When TiMoZn₂ (space group P4/mmm) is calculated with r2SCAN meta-GGA, the average partial charge on titanium by Bader partitioning is 1.24 e, the average partial charge on molybdenum by Bader partitioning is -0.32 e and the average partial charge on zinc by Bader partitioning is -0.46 e.

We ran r2SCAN meta-GGA on LaPtSi3 (space group I4mm) and found that its average partial charge on lanthanum by Bader partitioning is 1.59 e, its average partial charge on platinum by Bader partitioning is -1.90 e and its average partial charge on silicon by Bader partitioning is 0.11 e.

When Ta₄FeB (space group P4/mcc) is calculated with r2SCAN meta-GGA, the average partial charge on tantalum by Bader partitioning is 0.65 e, the average partial charge on iron by Bader partitioning is -1.06 e and the average partial charge on boron by Bader partitioning is -1.55 e.

We ran r2SCAN meta-GGA on YZnInS₃ (space group Cmcm) and found that its average partial charge on yttrium by Bader partitioning is 2.02 e, its average partial charge on zinc by Bader partitioning is 0.84 e, its average partial charge on indium by Bader partitioning is 0.74 e and its average partial charge on sulfur by Bader partitioning is -1.20 e.

We ran r2SCAN+rVV10 on Rb₃LaSc₂Te₆ (space group C2/m) and found that its average partial charge on rubidium by Bader partitioning is 0.77 e, its average partial charge on lanthanum by Bader partitioning is 1.75 e, its average partial charge on scandium by Bader partitioning is 1.73 e and its average partial charge on tellurium by Bader partitioning is -1.25 e.

When Ti₆CoRh (space group I4/mmm) is calculated with r2SCAN meta-GGA, the average partial charge on titanium by Bader partitioning is 0.52 e, the average partial charge on cobalt by Bader partitioning is -1.18 e and the average partial charge on rhodium by Bader partitioning is -1.96 e.

We ran r2SCAN meta-GGA on HfSn(BO₃)₂ (space group R-3) and found that its average partial charge on hafnium by Bader partitioning is 2.80 e, its average partial charge on tin by Bader partitioning is 1.55 e, its average partial charge on boron by Bader partitioning is 2.42 e and its average partial charge on oxygen by Bader partitioning is -1.53 e.

We ran r2SCAN+rVV10 on C₁₅H₁₁Br₂MnN₃ (space group C2/c) and found that its average partial charge on manganese by Bader partitioning is 1.38 e, its average partial charge on carbon by Bader partitioning is 0.20 e, its average partial charge on nitrogen by Bader partitioning is -1.36 e, its average partial charge on hydrogen by Bader partitioning is 0.10 e and its average partial charge on bromine by Bader partitioning is -0.71 e.